| crystal | space group | method | result |
|---|---|---|---|
| MgNbIrZn | F-43m | r2SCAN with spin–orbit coupling | r2SCAN+SOC band gap 0.90 eV |
| SrSb2 | Cmm2, orthorhombic | r2SCAN+rVV10 | V/N 31.7 Å^3/atom |
| Cu2NiO4 | C2/c, monoclinic | r2SCAN+U | avg. Bader charge (Cu) 1.20 e; avg. Bader charge (Ni) 1.40 e; avg. Bader charge (O) -0.95 e |
| CuZnPtO4 | Imma, orthorhombic | r2SCAN | effective hole mass along the crystallographic c axis 2.9 m0; a-axis hole effective mass 6.9 m0; m_h* (∥ b) 13 m0 |
| AgAu2Zn5 | I4/mmm, tetragonal | r2SCAN | Ag 4d partial density of states at the Fermi level per eV per Ag atom 0.040; Au 5d partial density of states at the Fermi level per eV per Au atom 0.046; Zn 3d partial density of states at the Fermi level per eV per Zn atom 0.005 |
| Hf2NiSi | P21/m | r2SCAN | shear modulus 79.1 GPa; E 203 GPa; Poisson's ratio 0.29; density 10.9 g/cc; bulk modulus of elasticity 158 GPa; universal anisotropy index A^U 1.3 |
| YRu4P2 | P42/mnm | r2SCAN | real permittivity ε′ at 633 nm 1.0; imaginary dielectric function ε_2(633 nm) 36 |
| CsRbBeBr4 | P21/m, monoclinic | r2SCAN+rVV10 | V/N 33.0 Å^3/atom |